DFT results

DD-PBE0 on HSE06 geometries gives the La_Hf–H_i complex in ordered Hf0.5Zr0.5O2 [Pc] (polar orthorhombic phase, Hf and Zr in alternate (001) planes, charge +1, spin 1/2, about C1 symmetry, nucleus: H with 1 O at 0.98 Å, 1 Zr at 2.41 Å, 1 Hf at 2.47 Å and 1 La at 2.92 Å, part of the defect, 5.01 Å from the atom with the most spin) (remark: a lower, rearranged state exists) a ¹H isotropic hyperfine coupling constant of 0.02 MHz, a ¹H anisotropic hyperfine constant b (A∥ = a + 2b) of 0.47 MHz and a site spin magnetisation (Voronoi-cell integration) of 0.000 electrons. HSE06 on r2SCAN geometries gives an O atom (bonded to 4 Zn; 2.59 Å from the defect) at an O vacancy (charge 0; the missing O was bonded to 4 Zn; nearest metals Zn at 1.3 Å, Zn at 1.7 Å, Zn at 1.8 Å, Zn at 2.9 Å and Zn at 3.5 Å) in gallium zinc oxide (amorphous, 1 Ga per 5 Zn) (remark: such values missed their lab check; a learned potential made the glass) a ¹⁷O NMR quadrupolar coupling parameter C_Q of -1.96 MHz. r2SCAN predicts that Si on Ga's site with added H near the interface of Al2O3 on cation-terminated In0.5Ga0.5As(001) (3.7 Å beneath interface 1 in In0.5Ga0.5As, upper cation-terminated (001) In0.5Ga0.5As–Al2O3 interface) (remark: one site in one model; one charge is only metastable; the passivant doesn't stay bonded at the defect; includes a wider rearrangement of the stack; the same calculation in HSE06 missed its lab check) has a (+2/+1) charge transition level above the VBM of In0.5Ga0.5As of 0.67 eV. HISS + transition-state theory with a kT/h prefactor gives a Ge dangling bond (backed by two Si and one Ge) near the interface of SiO2 on relaxed Si0.75Ge0.25(001) (1.4 Å into the Si0.75Ge0.25 from interface 1, total charge 0, reaction: Ge• + HF → Ge-F + H) (remark: one path at one site in one model; the released atom ends up bonded, not free; not checked against measurements) a base-10 logarithm of the zero-point-corrected forward rate in s⁻¹ at 125 °C of -9.6, a base-10 logarithm of the zero-point-corrected forward rate in s⁻¹ at 400 °C of -0.2, a log10 of the ZPE-corrected reverse rate constant in s⁻¹ at 125 °C of -2.2 and a log10 of the ZPE-corrected reverse rate constant in s⁻¹ at 400 °C of 4.2. ωB97X-D3(BJ) predicts that the reactant complex of the gas-phase abstraction Rh(EtCp)(cod) + OH → Rh(cyclo[C(CH2CH2)CHCHCHCH])(cod) + H2O (doublet; cod: 1,5-cyclooctadiene) has a S − ΣS(free reactants) at 298 K, 1 bar of -139.5 J/(mol K), a length of the additional Rh-O bond between the two reactants of 2.26 Å, a Mayer bond order of the additional Rh–O bond between the two reactants of 0.64, a Hirshfeld group charge Q of the atoms originating from the first reactant of 0.35 e and a fragment spin population of reactant 1 of 0.74. DD-r2SCAN predicts that the C_O–Sc_Zr complex in baddeleyite (ZrO2) (most stable geometry for each charge state) (remark: the pair may not be bound; its two charges lie on unlike sites or axes; not checked against measurements) has an E(1+/3-) - E_VBM of 3.76 eV, a ∂(ε(+1/-3) − E_VBM)/∂P of 15 meV/GPa and a pressure coefficient of E_C − ε(+1/-3) of -13 meV/GPa. r2SCAN gives Pd on Pb's site in Pb2ZrTiO6 [R3m] (on the 3a site with 9 O neighbours at a mean 2.77 Å) a nearest-neighbour distance d_NN of Pd (neighbour: O), charge +1 of 1.92 Å, a displacement of Pd from the lattice site in charge state +1 of 1.37 Å, a nearest-neighbour distance d_NN of Pd (neighbour: O), charge 0 of 2.03 Å, a displacement of Pd from the lattice site in charge state 0 of 1.49 Å, a nearest-neighbour distance d_NN of Pd (neighbour: O), charge -1 of 2.18 Å and a displacement of Pd from the lattice site in charge state -1 of 1.43 Å. PBE0-D3(BJ)/SMD//B3LYP-D4 predicts that the Si-N cleavage reaction in silicon nitride wet etching by aqueous H2PO4⁻ (model cluster Si(NH2)2F-NHSiH3) (3 additional explicit H₂O, etchant at 1 mol L⁻¹, associative reaction path) (remark: this method missed its lab check; no saddle was found, so a constrained structure stands in for it) has a G_rel of the 3rd TS (Si-N bond-breaking step, T = 25 °C, zero at isolated reactants) of 15.8 kJ mol⁻¹. LDA gives charge-compensated La/Sc co-doped polar orthorhombic ZrO2 (Pca2_1) with La on 3.12% and Sc on 3.12% of cation sites and vacancies on 1.56% of O sites (fully relaxed (zero stress), one Zr30LaScO63 SQS realization, single ferroelectric domain, Voigt axes 1 ∥ long lattice vector and 3 ∥ P counted from fluorite) (remark: not checked against measurements) a piezoelectric coefficient d33 of -3.7 pm/V, a piezoelectric coefficient d31 of 0.1 pm/V, a piezoelectric coefficient d32 of -3.9 pm/V, a piezoelectric coefficient d15 of -1.7 pm/V, a piezoelectric coefficient d24 of 8.6 pm/V and a film piezoelectric modulus d33,f under substrate clamping, along c of -4.97 pm/V. r2SCAN on PBEsol geometries predicts that randomly placed Ag atoms on Ru sites in Ru [P63/mmc] (3.1 per 100 lattice sites) has an electronic density of states at the Fermi energy, N(E_F) of 0.82 states/(eV atom). DD-r2SCAN gives the C_O–Ca_Hf complex in baddeleyite-type HfO2 (most stable geometry for each charge state) (remark: the pair may not be bound; the supercell may bias an open shell's anisotropy; not checked against measurements) a lowest principal value of the force dipole tensor at defect charge q = -3, Fermi level at the top of the valence band (positive when it dilates the crystal) of 16.1 eV, a middle of the three eigenvalues of the elastic dipole P, charge state q = -3, Fermi level pinned at the VBM, P > 0 for expansion of 21.6 eV and a highest principal component of the elastic dipole tensor, P_max (charge state -3, Fermi level at the valence band maximum, positive for expansion of the host) of 31.0 eV. HISS predicts that N_O near the a-SiO2/a-InGaZnO4 interface (at a depth of 2.5 Å in amorphous InGaZnO4 from interface 1, with 1 Ga, 1 In and 1 Zn nearest neighbors) (remark: one site in one model; a nearby site is lower; a lower state of another sort isn't counted; includes a wider rearrangement of the stack; not converged with the cell's size; the same calculation in HSE06 missed its lab check) has an effective correlation energy U (negative for negative-U behavior), charge state +2 of 1.49 eV. LAK on r2SCAN geometries predicts that a Zn atom (bonded to 5 O; 3.33 Å from the defect) at two interstitial H from a split H2 (charge 0; as one H on metal and a hydroxyl; the metals nearest to either H are Zn at 1.7 Å, Zn at 1.7 Å, Zn at 2.3 Å, Zn at 2.4 Å and Zn at 2.6 Å) in indium zinc oxide (amorphous, 1 In per 5 Zn) (remark: such values missed their lab check; a learned potential made the glass) has an electric quadrupole interaction constant C_Q(⁶⁷Zn) of 26.3 MHz. HSE06 predicts that the Sn_Si–Ni_i complex in diamond cubic Si (charge +1, spin 1/2, about Cs symmetry, nucleus: Si with 4 Si at 2.34 to 2.36 Å, 4.57 Å from the atom with the most spin, mean of 2 alike) (remark: sensitive to the k-mesh) has a site spin magnetisation (Voronoi-cell integration) of 0.020 electrons, a local s-channel spin population (PAW-sphere projection) of 0.001 electrons, a N_p↑ − N_p↓ in the atom's PAW sphere of 0.008 electrons and a d-orbital spin population in the atom's PAW sphere of 0.001 electrons. B3LYP-D4/C-PCM with no outer waters gives aqueous [Ge(H2PO4)2(OH)3]⁻ (trigonal bipyramidal, singlet, ligand bound by 2 phosphoryl O, protonated at phosphoryl O ×4; ligand, in any protonation state: phosphate) an O–H bond length of the H with the most positive partial charge of 0.973 Å, a ZPVE of 316.0 kJ mol⁻¹ and a coordination number of Ge of 5. LDA predicts that wurtzite ZnO doped with 50% Ca on the cation sites (stress-free, Zn24Ca24O48 SQS supercell, one configuration) (remark: not checked against measurements) has a basal-plane static dielectric constant at fixed strain of 8.59 and an ε_33^S (static) of 14.25. HISS predicts that O vacancy with 2 added F atoms near the monoclinic HfO2(001)/amorphous SiO2 interface (distance to interface 1 = 0.7 Å, in m-HfO2) (remark: one site in one model; includes a wider rearrangement of the stack; not checked against measurements) has an E_B (positive = exothermic binding) from 2 atomic F, same charge +2 on both sides of the reaction of 6.16 eV and a binding energy (positive if bound) relative to 2 free F atoms (Fermi level at the VBM of monoclinic HfO2) of 6.16 eV. r2SCAN+rVV10 gives the band of the umbrella of CH3 bonded to N (mixed with the antisymmetric deformation of CH3 bonded to N; 7 modes per cell) at the reacting site after the step Hf-O-H* + Zr(NMe2)4 → Hf-O-Zr(NMe2)3* + HNMe2 (earlier: HfCl4 binds at O-H and loses Cl as HCl, then H2O replaces the grafted group's Cl with OH, releasing HCl (three times)) on SiO2(101) (α-cristobalite, 4.9 single silanols/nm²) (simulation cell of 1.6 nm²) (remark: such values missed their lab check in r2SCAN+rVV10; the product may have lower forms) an intensity-weighted harmonic frequency ΣI_iω_i/ΣI_i of 1443 cm⁻¹ and a harmonic wavenumber ν̃ of the deuterated analogue (D instead of H) of 1075 cm⁻¹. HISS predicts that Cl on Te's site in ZnTe [F-43m] (net spin 1 μB at charge 0 and 0 μB at charge -1) (remark: one charge is never the lowest (negative U); one vibration describes it poorly; from an extrapolated curve; such values missed their lab check) has a Huang–Rhys factor on the q = -1 potential energy surface, starting from the q = 0 structure of 79. r2SCAN predicts that Sc at the coincidence interface of Mo(110) with TiN(001) (one solute atom per 0.84 nm², matched at 12:10 surface cells, rotated by 26.2°, TiN strained by -1.9% and -4.1%) (remark: not checked against measurements; an idealized interface, with no sites tried inside the TiN; the fracture surfaces are metastable) has a free-surface segregation energy of a solute from a substitutional site in bulk Mo to the TiN fracture surface (negative if bound) of 1.90 eV. r2SCAN predicts that an O atom (neighbours Ga at 1.97 Å (which has 6 O), In at 2.14 Å (6 O), In at 2.23 Å (6 O), In at 2.47 Å (5 O); 3.54 Å from the defect) at an O vacancy holding one H (charge -1; as H on metal; the missing O was bonded to 3 In and 1 Ga; nearest metals Ga at 1.7 Å, In at 2.0 Å, In at 2.4 Å, In at 2.7 Å and In at 2.9 Å) in amorphous In-Ga oxide (In:Ga = 1:1) (remark: not checked against measurements; a learned potential made the glass; the structure isn't a minimum in HSE06; it may ionize in a larger cell; metals trap two of the electrons, and in HSE06 such forms are almost never as stable as charge +1; without the cell's charged background, about 0.2 eV higher per unit of positive charge; with the core hole its sign may differ) has an initial-state contribution to the O 1s binding energy shift from the average over O atoms in the defect-free film of -0.54 eV and an O 1s binding energy shift without final-state effects, relative to the same atom in the absence of the defect of -0.36 eV. PBE0-D3(BJ)//ωB97X-D3(BJ) predicts that the protonolysis reaction Si(OCH3)(OH)3(g) + H2O(g) → Si(OH)4(g) + CH3OH(g) (remark: the same calculation in ωB97M-V missed its lab check on activation energies) has an activation enthalpy at 298 K relative to the separated reactants on the singlet surface of 68.0 kJ mol⁻¹. LAK on r2SCAN geometries gives an O atom (bonded to 1 In, 1 Ga and 1 Zn; 2.75 Å from the defect) at an O vacancy with one H 2.5 Å away (charge -1; as H on metal; the missing O was bonded to 2 In, 1 Ga and 1 Zn; the metals nearest to the vacant site are In at 1.6 Å, Ga at 1.7 Å, Zn at 2.3 Å, In at 2.6 Å and In at 3.5 Å) in amorphous In-Ga-Zn oxide (In:Ga:Zn = 2:3:1) (remark: such values missed their lab check; a learned potential made the glass; metals trap two of the electrons, and in HSE06 such forms are almost never as stable as charge +1) a ¹⁷O NMR quadrupolar coupling parameter C_Q of 4.76 MHz. LAK on r2SCAN geometries predicts that an In atom (bonded to 5 O; to 6 O without the defect; 2.22 Å from the defect) at an O vacancy (charge 0; the missing O was bonded to 1 In and 3 Zn; nearest metals Zn at 1.7 Å, Zn at 1.8 Å, In at 2.2 Å, Zn at 2.7 Å and In at 3.0 Å) in indium zinc oxide (amorphous, 1 In per 2 Zn) (remark: such values missed their lab check, which had only other elements; a learned potential made the glass; it may ionize in a larger cell; includes a lasting rearrangement of the glass) has a ¹¹⁵In nuclear quadrupole coupling constant (C_Q) of -114 MHz. ωB97M-V//ωB97X-D3(BJ) gives the gas-phase addition of N2H4 to CrO2Cl2 to form CrO(NH2NH)(OH)Cl2 (remark: not checked against measurements; spin-contaminated; hybrids probably favor this open-shell state too much) an enthalpy change of the reaction at 298 K of -135.3 kJ mol⁻¹, a reaction Gibbs energy Δ_rG at 100 °C and 1 bar of -76.8 kJ mol⁻¹, a reaction Gibbs energy Δ_rG at 200 °C and 1 bar of -61.3 kJ mol⁻¹, a reaction Gibbs energy Δ_rG at 300 °C and 1 bar of -46.1 kJ mol⁻¹ and a reaction Gibbs energy Δ_rG at 400 °C and 1 bar of -31.2 kJ mol⁻¹. rev-vdW-DF2 gives the elementary step MoOCl3* → MoOCl2* + Cl* on NH-covered Mo(110) with 10.7 preadsorbed NH per nm² (A = 1.12 nm²) (remark: this method missed its lab check on clean surfaces' barriers; the layer rearranges into a higher form than its reference, and a lower one may exist) an apparent activation energy relative to the gas-phase reactant of -2.55 eV and a coverage-induced shift of the transition-state energy from its clean-surface value, both relative to the gas phase of 2.61 eV. ωB97X-D3(BJ) predicts that the product complex of the gas-phase protolysis Hf(N(CH3)2)3Cp + HI → Hf(N(CH3)2)2CpI + HN(CH3)2 (singlet state) has a S − ΣS(free reactants) at 298 K, 1 bar of -180.5 J/(mol K) and a Hirshfeld group charge Q of the atoms originating from the first reactant of 0.16 e. HSE06 on r2SCAN geometries predicts that an H atom (of a hydroxyl; nearest O at 0.987 and 1.76 Å; its O has Zn at 2.00 Å (which has 4 O), Zn at 2.06 Å (4 O), Zn at 2.11 Å (4 O)) at interstitial H (charge +1; as a hydroxyl; nearest metals Zn at 2.4 Å, Zn at 2.4 Å, Zn at 2.7 Å, In at 2.8 Å and Ga at 2.9 Å) in low-density amorphous structure of InGaZnO4 at 5.24 grams per cubic centimetre (remark: such values missed their lab check, which had only other elements; a learned potential made the glass; includes a lasting rearrangement of the glass) has a NQCC C_Q for ²H of 0.227 MHz and an asymmetry η_Q of the quadrupole coupling tensor of 0.08. BEEF-vdW on rev-vdW-DF2 geometries predicts that an ordered monolayer of the phosphonic acid C12H27O3P (R-PO(OH)2 → RPO3H* + H*, R = dodecyl, H* on a surface anion) on bare GaN(10-10) surface (areal density 4.06 nm⁻², 2-molecule supercell) (remark: not checked against measurements; protons moved, so the layer isn't quite the equation's product) has a monolayer formation energy per molecule from the uncoated substrate and the vapor (negative values favorable) of -4.70 eV. r2SCAN+rVV10 gives the reaction H* + H* → H2(g) (recombinative desorption) at a threefold atom at the trench's edge and the dimer atom that it bears (In-H and As-H) on otherwise clean InAs(001)-β2(2×4) (2.96 nm² cell) (remark: not checked against measurements) a reaction energy to the separated products of 0.04 eV, a reaction energy ΔE before by-product desorption, products adsorbed of -0.03 eV and a desorption energy of the volatile product of 0.07 eV. HSE06 predicts that a near-interface Si dangling bond backed by three Si, HfO2 on Si(001) (0.7 Å into the Si from interface 2, the lower (001) face of Si against HfO2, total charge 0, reaction: Si• + H2S → Si-SH + H) (remark: one path at one site in one model; a route with other bond changes is lower; the released atom ends up bonded, not free; not checked against measurements) has a saddle-point energy relative to the neutral dangling bond and H2S at infinite separation of 0.71 eV. PBEsol on rescaled r2SCAN geometries gives the Al_Cu–W_Cu defect pair in cubic Cu [Fm-3m] (cell with 108 lattice sites, actual separation 2.66 Å, nominal site separation 2.53 Å, 4 mutual host neighbours) (remark: the same calculation in r2SCAN missed its lab check on indium's pairs in Cu and Ag; may not be converged with the k-mesh) a pair binding energy (positive when binding is favorable) of 0.012 eV.